{"formula": "m-HfO2", "case": "S_O, charge +3, spin 1/2, on the O site with 3 Hf at a mean 2.08 Å, about C1 symmetry, nucleus: Hf with 7 O at 2.09 to 2.25 Å and 1 S at 2.61 Å, 2.61 Å from the atom with the most spin", "xc": "DD-PBE0 on HSE06 geometries", "remark": "this charge is never the stable one", "site spin magnetisation (Voronoi-cell integration) [electrons]": 0.003}
{"formula": "Si", "case": "Fe_i-Al_Si, charge +1, spin 2, about Cs symmetry, nucleus: Si with 4 Si at 2.36 to 2.41 Å and 1 Fe at 2.73 Å, 2.73 Å from the atom with the most spin", "xc": "DD-PBE0 on HSE06 geometries", "site spin magnetisation (Voronoi-cell integration) [electrons]": 0.038}
{"formula": "4H-SiC", "sg": "P63mc", "case": "Ti on Si's site next to a vacancy of Si, 4H polytype, charge -2, spin 1, on the hexagonal site of Si and the quasi-cubic site of Si, about Cs symmetry, nucleus: Si with 4 C at 1.84 to 1.91 Å, 3.65 Å from the atom with the most spin", "xc": "r²SCAN on HSE06 geometries", "site spin magnetisation (Voronoi-cell integration) [electrons]": 0.000}
{"formula": "GaP", "case": "P_i, charge 0, spin 1/2, about Cs symmetry, nucleus: P with 4 Ga at 2.32 to 2.36 Å, 3.79 Å from the atom with the most spin, mean of 2 alike", "xc": "HSE06 hybrid DFT", "site spin magnetisation (Voronoi-cell integration) [electrons]": 0.016, "integrated s spin density inside the atomic PAW sphere [electrons]": 0.002, "local p-channel spin population (PAW-sphere projection) [electrons]": 0.008}
{"formula": "beta-Si3N4", "case": "Pt_Si, charge -3, spin 1/2, about C1 symmetry, nucleus: Si with 4 N at 1.70 to 1.76 Å, 2.84 Å from the atom with the most spin", "xc": "HSE06 hybrid DFT", "site spin magnetisation (Voronoi-cell integration) [electrons]": 0.018, "integrated s spin density inside the atomic PAW sphere [electrons]": -0.001, "N_d↑ − N_d↓ in the atom's PAW sphere [electrons]": 0.003}
{"formula": "low quartz (SiO2)", "case": "H_i-As_Si, charge -1, spin 1/2, about C1 symmetry, nucleus: Si with 4 O at 1.60 to 1.63 Å, 3.04 Å from the atom with the most spin", "xc": "PBEsol on HSE06 geometries", "remark": "this charge is never the stable one", "site spin magnetisation (Voronoi-cell integration) [electrons]": 0.002}
{"formula": "GaAs", "case": "H_i, charge 0, spin 1/2, about C3v symmetry, nucleus: Ga with 4 As at 2.43 to 2.46 Å, 6.8 Å from the atom with the most spin, mean of 3 alike", "xc": "HSE06 hybrid DFT", "remark": "this charge is never the stable one", "site spin magnetisation (Voronoi-cell integration) [electrons]": 0.013, "integrated s spin density inside the atomic PAW sphere [electrons]": 0.004, "local p-channel spin population (PAW-sphere projection) [electrons]": 0.003, "N_d↑ − N_d↓ in the atom's PAW sphere [electrons]": 0.003}